According to HSE06, H_i near the Si3N4/GaN interface, both polar faces of GaN (0.0 Å into the amorphous Si3N4 from interface 2, the N face, (000-1), of GaN against Si3N4, bonded to 1 N at charge +1, bonded to 1 N at charge -1) (remark: one site in one model; the defect moves or rebonds away from this site; the H stays a proton, with its electrons on the stack's own atoms; this method missed its lab check) has a +1/-1 trap level above the GaN valence band edge of 1.99 eV, an energy from the +1/-1 defect transition level up to the GaN CBM of 1.22 eV, an Et − Ev (+1/-1), a-Si3N4 of 1.70 eV and a trap depth below the conduction band of amorphous Si3N4, +1/-1 transition of 2.74 eV.
According to HISS, a Ga dangling bond (backed by three N) with added H near the interface of SiO2 on GaN(1-100) (0.6 angstroms inside the GaN from interface 1) (remark: one site in one model; a lower structure may be missing; the passivant doesn't stay bonded at the defect; the defect moves or rebonds away from this site; the same calculation in HSE06 missed its lab check) has a +2/0 trap level above the GaN valence band edge of 2.17 eV.
According to TASK, a Ga dangling bond (backed by three N) with Si in place of the Ga near the interface of Al2SiO5 on GaN(0001) (depth 0.8 Å in the GaN, Ga-polar (0001) face against Al2SiO5, interface 1) (remark: one site in one model; the same calculation in HSE06 missed its lab check) has a +2/+1 trap level above the GaN valence band edge of 1.49 eV and a +1/0 trap level above the GaN valence band edge of 2.47 eV.
According to r2SCAN, an N vacancy near the interface of pseudomorphic Al0.25Ga0.75N on GaN(0001) (interface 2: N-polar GaN(000-1) against Al0.25Ga0.75N, site 3.6 Å into GaN with 4 Ga neighbours) (remark: one site in one model; one charge is only metastable; the same calculation in HSE06 missed its lab check) has a +3/+2 trap level above the GaN valence band edge of -0.06 eV, a +3/+1 trap level above the GaN valence band edge of -0.09 eV, a +2/+1 trap level above the GaN valence band edge of -0.11 eV, a +1/0 trap level above the GaN valence band edge of 2.41 eV and a 0/-1 trap level above the GaN valence band edge of 2.57 eV.
At the HSE06 level, missing O atom near the interface of an Al2O3 film on GaN(0001) (0.8 Å into amorphous Al2O3 from interface 1, Ga face (0001) of GaN against Al2O3, site bonded to 2 Al + 1 Ga) (remark: one site in one model; a metastable level; this method missed its lab check) shows a +1/0 trap level above the GaN valence band edge of 1.82 eV, an energy from the +1/0 defect transition level up to the GaN CBM of 1.39 eV, an Et − Ev (+1/0), a-Al2O3 of 2.33 eV and a trap depth below the conduction band of amorphous Al2O3, +1/0 transition of 3.11 eV.
At the TASK level, V_Ga near the interface of pseudomorphic Al0.5Ga0.5N on GaN(0001) (6.0 Å into the Al0.5Ga0.5N from interface 2, the N-face (000-1) of GaN against Al0.5Ga0.5N, site bonded to 4 N) (remark: one site in one model; the same calculation in HSE06 missed its lab check) shows a 0/-1 trap level above the GaN valence band edge of 0.61 eV and a -1/-2 trap level above the GaN valence band edge of 1.06 eV.